Simulation summary

| Compound | Space group | Functional | Atomic volume [Å³ per atom] |
|---|---|---|---|
| Tl2Te2Se | Pnma | r2SCAN | 34 |